DFT results

| Crystal | Symmetry | Functional | Result |
|---|---|---|---|
| NaSr3MoO6 | C2/c | HSE06 | calculated electronic band gap 1.59 eV |
| PtPd5La8 | I-4, No. 82 | r²SCAN | principal EFG component Vzz at the Pt site -42.7 ×10²¹ V/m²; η of the EFG at Pt 0.00 |